Computed values

Q: What does r2SCAN+rVV10 give for the (11-20) facet of KBrF6 (R-3m, no. 166) (11.5 Å film)?
A: The electron affinity is 4.46 eV.

Q: What does DFT (r2SCAN) give for the (110) facet of Cu2SiO3 (Cmc21, no. 36) (14.0 Å film)?
A: The electron affinity is 4.73 eV.